formula  case  functional  remark  quadrupole coupling C_Q of ¹⁷O [MHz]
glassy InGaZnO4  O atom (bonded to 2 Ga and 1 Zn at 1.83 to 1.99 Å), defect-free, quenched sample 5  HSE06 on r2SCAN geometries  such values missed their lab check; a learned potential made the glass; the sign means little, as η is near 1  -5.88